Computed values

compound, case, theory, remark, result
amorphous In-Zn oxide (In:Zn = 1:3), "O atom (bonded to 1 In and 3 Zn; 3.22 Å from the defect) at an O vacancy holding one H (charge -1; as H on metal; the missing O was bonded to 1 In and 3 Zn; nearest metals In at 1.7 Å, Zn at 1.9 Å, Zn at 2.0 Å, Zn at 2.2 Å and Zn at 3.1 Å)", r²SCAN, "such values missed their lab check; a learned potential made the glass; it may ionize in a larger cell; metals trap two of the electrons, and in HSE06 such forms are almost never as stable as charge +1", electric quadrupole coupling constant C_Q of the O-17 nucleus 3.04 MHz; asymmetry parameter η of the electric field gradient tensor 0.83
amorphous InGaZnO4, "O atom (bonded to 1 Ga and 3 Zn; to 1 Ga and 2 Zn without the defect; 2.87 Å from the defect) at interstitial H (charge +1; as a hydroxyl; nearest metals In at 2.5 Å, Zn at 2.5 Å, Zn at 2.5 Å, Ga at 2.8 Å and Zn at 3.1 Å)", LAK on r2SCAN geometries, such values missed their lab check; a learned potential made the glass, electric quadrupole coupling constant C_Q of the O-17 nucleus 3.59 MHz
amorphous In-Ga-O with In:Ga = 2:1, "O atom (bonded to 2 In and 1 Ga; 3.00 Å from the defect) at interstitial H (charge -1; as H on metal; nearest metals In at 1.8 Å, In at 2.0 Å, Ga at 2.7 Å, In at 3.5 Å and In at 3.6 Å)", LAK on r2SCAN geometries, such values missed their lab check; a learned potential made the glass; usually not the lowest form at this charge; includes a lasting rearrangement of the glass, electric quadrupole coupling constant C_Q of the O-17 nucleus 4.43 MHz
amorphous Ga2O3, "O atom (bonded to 2 Ga; 3.89 Å from the defect) at an O vacancy (charge +2; the missing O was bonded to 3 Ga; nearest metals Ga at 1.8 Å, Ga at 2.5 Å, Ga at 2.5 Å, Ga at 2.5 Å and Ga at 3.1 Å)", r²SCAN, such values missed their lab check; a learned potential made the glass; includes a lasting rearrangement of the glass, electric quadrupole coupling constant C_Q of the O-17 nucleus 4.86 MHz; asymmetry parameter η of the electric field gradient tensor 0.71
"In-Ga-Zn oxide (amorphous, 1:3:6 metal atomic ratio)", "O atom (bonded to 2 Ga and 1 Zn; 2.85 Å from the defect) at an O vacancy (charge +2; the missing O was bonded to 1 Ga and 2 Zn; nearest metals Zn at 2.3 Å, Zn at 2.4 Å, Zn at 2.9 Å, Ga at 3.0 Å and Ga at 3.1 Å)", HSE06 on r2SCAN geometries, such values missed their lab check; a learned potential made the glass; includes a lasting rearrangement of the glass, electric quadrupole coupling constant C_Q of the O-17 nucleus 4.43 MHz
amorphous Ga-Zn-O with Ga:Zn = 1:2, "O atom (bonded to 1 Ga and 2 Zn; 2.85 Å from the defect) at an O vacancy holding one H (charge -1; as H on metal; the missing O was bonded to 1 Ga and 3 Zn; nearest metals Ga at 1.8 Å, Zn at 2.1 Å, Zn at 2.2 Å, Zn at 2.8 Å and Zn at 3.2 Å)", LAK on r2SCAN geometries, "such values missed their lab check; a learned potential made the glass; metals trap two of the electrons, and in HSE06 such forms are almost never as stable as charge +1", electric quadrupole coupling constant C_Q of the O-17 nucleus 5.30 MHz
amorphous In-Zn oxide (In:Zn = 5:1), "O atom (bonded to 3 In; to 4 In without the defect; 2.02 Å from the defect) at an O vacancy holding one H (charge +1; as H on metal; the missing O was bonded to 3 In; nearest metals In at 1.9 Å, In at 2.0 Å, In at 2.1 Å, Zn at 3.5 Å and In at 3.5 Å)", LAK on r2SCAN geometries, such values missed their lab check; a learned potential made the glass, electric quadrupole coupling constant C_Q of the O-17 nucleus -3.45 MHz
amorphous In-Zn oxide (In:Zn = 1:2), "O atom (bonded to 2 In and 2 Zn; 3.58 Å from the defect) at interstitial H (charge -1; as H on metal; nearest metals Zn at 1.6 Å, In at 1.8 Å, Zn at 2.4 Å, Zn at 2.9 Å and Zn at 3.1 Å)", LAK on r2SCAN geometries, such values missed their lab check; a learned potential made the glass; usually not the lowest form at this charge, electric quadrupole coupling constant C_Q of the O-17 nucleus -3.09 MHz
amorphous Ga-Zn-O with Ga:Zn = 1:1, "O atom (bonded to 2 Ga and 1 Zn; 3.72 Å from the defect) at an O vacancy with one H 2.8 Å away (charge -1; as H on metal; the missing O was bonded to 2 Ga and 1 Zn; the metals nearest to the vacant site are Ga at 1.5 Å, Zn at 1.9 Å, Ga at 2.1 Å, Zn at 3.3 Å and Ga at 3.4 Å)", HSE06 on r2SCAN geometries, such values missed their lab check; a learned potential made the glass; metals trap two of the electrons, electric quadrupole coupling constant C_Q of the O-17 nucleus 3.96 MHz
amorphous Ga-Zn-O with Ga:Zn = 2:1, "O atom (bonded to 2 Ga and 1 Zn; 2.73 Å from the defect) at an O vacancy holding one H (charge +1; as H on metal; the missing O was bonded to 2 Ga and 1 Zn; nearest metals Ga at 2.1 Å, Zn at 2.4 Å, Ga at 2.5 Å, Ga at 2.6 Å and Zn at 3.2 Å)", r²SCAN, such values missed their lab check; a learned potential made the glass, electric quadrupole coupling constant C_Q of the O-17 nucleus 4.43 MHz; asymmetry parameter η of the electric field gradient tensor 0.62
"In-Ga-Zn oxide (amorphous, 2:3:1 metal atomic ratio)", "O atom (neighbours In at 2.08 Å (which has 5 O), Ga at 2.11 Å (5 O), In at 2.14 Å (5 O), Zn at 2.14 Å (4 O); 2.79 Å from the defect) at an O vacancy (charge +2; the missing O was bonded to 1 In, 1 Ga and 1 Zn; nearest metals Zn at 2.3 Å, In at 2.4 Å, Ga at 2.6 Å, In at 3.0 Å and In at 3.2 Å)", HSE06 on r2SCAN geometries, such values missed their lab check; a learned potential made the glass; includes a lasting rearrangement of the glass, electric quadrupole coupling constant C_Q of the O-17 nucleus 2.24 MHz; asymmetry parameter η of the electric field gradient tensor 0.79
"In-Ga-Zn oxide (amorphous, 2:1:3 metal atomic ratio)", "O atom (bonded to 2 In, 1 Ga and 1 Zn at 1.84 to 2.30 Å), defect-free quenched configuration #5", LAK on r2SCAN geometries, "such values missed their lab check; a learned potential made the glass; the sign means little, as η is near 1", electric quadrupole coupling constant C_Q of the O-17 nucleus -2.31 MHz
"In-Ga-Zn oxide (amorphous, 1:1:2 metal atomic ratio)", "O atom (bonded to 2 In, 1 Ga and 2 Zn; 3.29 Å from the defect) at an O vacancy with one H 3.1 Å away (charge -1; as H on metal; the missing O was bonded to 2 Ga and 1 Zn; the metals nearest to the vacant site are In at 1.8 Å, Zn at 2.1 Å, Ga at 2.7 Å, In at 3.0 Å and Ga at 3.1 Å)", HSE06 on r2SCAN geometries, "such values missed their lab check; a learned potential made the glass; it may ionize in a larger cell; metals trap two of the electrons, and in HSE06 such forms are almost never as stable as charge +1", electric quadrupole coupling constant C_Q of the O-17 nucleus -1.49 MHz
amorphous In-Ga-Zn oxide (In:Ga:Zn = 3:2:1), "O atom (bonded to 1 In, 1 Ga and 1 Zn; 2.62 Å from the defect) at interstitial H (charge -1; as H on metal; nearest metals In at 1.8 Å, Ga at 2.5 Å, Zn at 2.7 Å, In at 3.0 Å and Ga at 3.1 Å)", LAK on r2SCAN geometries, such values missed their lab check; a learned potential made the glass; usually not the lowest form at this charge, electric quadrupole coupling constant C_Q of the O-17 nucleus 4.87 MHz
amorphous In-Ga-O with In:Ga = 1:2, "O atom (bonded to 3 In; 3.39 Å from the defect) at an O vacancy holding one H (charge +1; as H on metal; the missing O was bonded to 2 Ga; nearest metals Ga at 1.8 Å, Ga at 2.0 Å, Ga at 2.7 Å, In at 3.3 Å and In at 3.6 Å)", LAK on r2SCAN geometries, such values missed their lab check; a learned potential made the glass, electric quadrupole coupling constant C_Q of the O-17 nucleus 4.10 MHz
amorphous In-Ga-O with In:Ga = 1:5, "O atom (bonded to 1 In and 2 Ga; 2.94 Å from the defect) at an O vacancy (charge +2; the missing O was bonded to 3 Ga; nearest metals Ga at 1.4 Å, Ga at 2.2 Å, Ga at 2.4 Å, Ga at 3.4 Å and Ga at 3.5 Å)", HSE06 on r2SCAN geometries, such values missed their lab check; a learned potential made the glass; the structure isn't a minimum in HSE06; includes a lasting rearrangement of the glass, electric quadrupole coupling constant C_Q of the O-17 nucleus 4.79 MHz
"In-Ga-Zn oxide (amorphous, 1:4:1 metal atomic ratio)", "O atom (bonded to 3 Ga; to 1 In and 2 Ga without the defect; 2.43 Å from the defect) at interstitial H (charge -1; as a hydroxyl; nearest metals Ga at 2.4 Å, Ga at 2.7 Å, In at 2.8 Å, In at 3.0 Å and Ga at 3.1 Å)", LAK on r2SCAN geometries, "such values missed their lab check; a learned potential made the glass; metals trap two of the electrons, and in HSE06 such forms are almost never as stable as charge +1", electric quadrupole coupling constant C_Q of the O-17 nucleus 2.24 MHz
"In-Ga-Zn oxide (amorphous, 3:1:2 metal atomic ratio)", "O atom (bonded to 3 In and 1 Zn; 3.08 Å from the defect) at an O vacancy holding two H (charge 0; as two H on metals; the missing O was bonded to 2 In, 1 Ga and 1 Zn; nearest metals In at 2.0 Å, In at 2.2 Å, Ga at 2.3 Å, Zn at 2.8 Å and Ga at 3.3 Å)", HSE06 on r2SCAN geometries, such values missed their lab check; a learned potential made the glass; includes a lasting rearrangement of the glass, electric quadrupole coupling constant C_Q of the O-17 nucleus 2.48 MHz
"In-Ga-Zn oxide (amorphous, 1:2:1 metal atomic ratio)", "O atom (bonded to 2 Ga and 2 Zn; 3.65 Å from the defect) at an O vacancy holding one H (charge +1; as H on metal; the missing O was bonded to 1 In, 1 Ga and 1 Zn; nearest metals Ga at 1.8 Å, Zn at 2.3 Å, In at 2.6 Å, Ga at 3.2 Å and Zn at 3.3 Å)", LAK on r2SCAN geometries, such values missed their lab check; a learned potential made the glass, electric quadrupole coupling constant C_Q of the O-17 nucleus -1.99 MHz
amorphous Ga-Zn oxide (Ga:Zn = 5:1), "O atom (bonded to 3 Ga; 3.23 Å from the defect) at an O vacancy with one H 3.9 Å away (charge +1; as H on metal; the missing O was bonded to 3 Ga; the metals nearest to the vacant site are Ga at 1.8 Å, Ga at 2.1 Å, Ga at 2.4 Å, Ga at 2.9 Å and Ga at 3.2 Å)", LAK on r2SCAN geometries, such values missed their lab check; a learned potential made the glass, electric quadrupole coupling constant C_Q of the O-17 nucleus 5.61 MHz
amorphous Ga-Zn-O with Ga:Zn = 1:5, "O atom (bonded to 4 Zn; 2.70 Å from the defect) at an O vacancy holding one H (charge -1; as H on metal; the missing O was bonded to 4 Zn; nearest metals Zn at 1.6 Å, Zn at 1.8 Å, Zn at 1.8 Å, Zn at 2.5 Å and Zn at 3.4 Å)", HSE06 on r2SCAN geometries, "such values missed their lab check; a learned potential made the glass; metals trap two of the electrons, and in HSE06 such forms are almost never as stable as charge +1", electric quadrupole coupling constant C_Q of the O-17 nucleus 1.81 MHz
"In-Ga-Zn oxide (amorphous, 2:1:1 metal atomic ratio)", "O atom (bonded to 2 In, 1 Ga and 1 Zn; 2.91 Å from the defect) at an O vacancy with one H 2.2 Å away (charge -1; as H on metal; the missing O was bonded to 1 In and 2 Ga; the metals nearest to the vacant site are Ga at 1.0 Å, Ga at 1.8 Å, In at 2.7 Å, In at 3.0 Å and Zn at 3.4 Å)", LAK on r2SCAN geometries, "such values missed their lab check; a learned potential made the glass; metals trap two of the electrons, and in HSE06 such forms are almost never as stable as charge +1; the sign means little, as η is near 1", electric quadrupole coupling constant C_Q of the O-17 nucleus -1.63 MHz
amorphous In2O3, "O atom (neighbours In at 2.01 Å (which has 5 O), In at 2.08 Å (5 O), In at 2.09 Å (5 O); 2.44 Å from the defect) at an O vacancy (charge +2; the missing O was bonded to 3 In; nearest metals In at 2.1 Å, In at 2.2 Å, In at 2.4 Å, In at 2.8 Å and In at 3.3 Å)", LAK on r2SCAN geometries, such values missed their lab check; a learned potential made the glass, electric quadrupole coupling constant C_Q of the O-17 nucleus 6.02 MHz; asymmetry parameter η of the electric field gradient tensor 0.35
amorphous In-Zn-O with In:Zn = 1:5, "O atom (bonded to 1 In and 2 Zn; to 1 In and 3 Zn without the defect; 2.99 Å from the defect) at interstitial H (charge -1; as H on metal; nearest metals Zn at 1.6 Å, Zn at 1.6 Å, Zn at 2.6 Å, Zn at 2.7 Å and Zn at 2.9 Å)", LAK on r2SCAN geometries, such values missed their lab check; a learned potential made the glass; the structure isn't a minimum in HSE06; usually not the lowest form at this charge; includes a lasting rearrangement of the glass, electric quadrupole coupling constant C_Q of the O-17 nucleus -2.83 MHz
"In-Ga-Zn oxide (amorphous, 5:1:3 metal atomic ratio)", "O atom (bonded to 1 In, 1 Ga and 2 Zn; 3.43 Å from the defect) at interstitial H (charge +1; as a hydroxyl; nearest metals Zn at 2.3 Å, Zn at 2.4 Å, Zn at 2.6 Å, In at 2.8 Å and Zn at 3.0 Å)", HSE06 on r2SCAN geometries, such values missed their lab check; a learned potential made the glass, electric quadrupole coupling constant C_Q of the O-17 nucleus 3.10 MHz
"In-Ga-Zn oxide (amorphous, 10:1:1 metal atomic ratio)", "O atom (bonded to 3 In and 1 Ga at 1.99 to 2.48 Å), defect-free quenched configuration #6", r2SCAN with semicore states, "such values missed their lab check; a learned potential made the glass; the sign means little, as η is near 1", electric quadrupole coupling constant C_Q of the O-17 nucleus -3.00 MHz
amorphous In-Ga-Zn oxide (In:Ga:Zn = 1:1:4), "O atom (bonded to 2 In, 1 Ga and 1 Zn; 3.40 Å from the defect) at interstitial H (charge +1; as a hydroxyl; nearest metals Zn at 2.4 Å, In at 2.5 Å, Zn at 2.5 Å, In at 2.6 Å and Zn at 2.7 Å)", HSE06 on r2SCAN geometries, "such values missed their lab check; a learned potential made the glass; includes a lasting rearrangement of the glass; the sign means little, as η is near 1", electric quadrupole coupling constant C_Q of the O-17 nucleus -1.39 MHz
"In-Ga-Zn oxide (amorphous, 1:3:2 metal atomic ratio)", "O atom (bonded to 1 Ga and 2 Zn; 3.39 Å from the defect) at an O vacancy (charge 0; the missing O was bonded to 3 Ga; nearest metals Ga at 1.6 Å, Ga at 2.5 Å, Zn at 2.6 Å, Ga at 2.6 Å and Ga at 3.3 Å)", HSE06 on r2SCAN geometries, such values missed their lab check; a learned potential made the glass, electric quadrupole coupling constant C_Q of the O-17 nucleus 5.64 MHz
amorphous In-Zn-O with In:Zn = 1:1, "O atom (bonded to 4 In; 3.99 Å from the defect) at interstitial H (charge +1; as a hydroxyl; nearest metals Zn at 2.2 Å, In at 2.6 Å, In at 2.7 Å, In at 2.7 Å and In at 2.9 Å)", r²SCAN, such values missed their lab check; a learned potential made the glass, electric quadrupole coupling constant C_Q of the O-17 nucleus 2.94 MHz; asymmetry parameter η of the electric field gradient tensor 0.84
"In-Ga-Zn oxide (amorphous, 4:1:1 metal atomic ratio)", "O atom (bonded to 2 In and 2 Ga; 3.60 Å from the defect) at an O vacancy holding two H (charge +2; as one H on metal and a hydroxyl; the missing O was bonded to 3 In and 1 Zn; nearest metals In at 2.1 Å, In at 2.3 Å, Zn at 2.3 Å, In at 2.6 Å and Ga at 3.3 Å)", HSE06 on r2SCAN geometries, such values missed their lab check; a learned potential made the glass, electric quadrupole coupling constant C_Q of the O-17 nucleus -3.94 MHz
amorphous In-Zn-O with In:Zn = 2:1, "O atom (bonded to 4 In; 2.99 Å from the defect) at an O vacancy holding one H (charge +1; as H on metal; the missing O was bonded to 4 In and 1 Zn; nearest metals Zn at 2.1 Å, In at 2.3 Å, In at 2.3 Å, In at 2.5 Å and In at 2.7 Å)", r²SCAN, such values missed their lab check; a learned potential made the glass, electric quadrupole coupling constant C_Q of the O-17 nucleus 2.50 MHz; asymmetry parameter η of the electric field gradient tensor 0.35
amorphous In-Ga-O with In:Ga = 1:1, "O atom (bonded to 3 In and 1 Ga; to 2 In and 1 Ga without the defect; 3.65 Å from the defect) at an O vacancy (charge +2; the missing O was bonded to 3 In and 1 Ga; nearest metals In at 2.4 Å, In at 2.4 Å, Ga at 2.5 Å, In at 2.6 Å and Ga at 3.1 Å)", LAK on r2SCAN geometries, such values missed their lab check; a learned potential made the glass; includes a lasting rearrangement of the glass, electric quadrupole coupling constant C_Q of the O-17 nucleus -2.19 MHz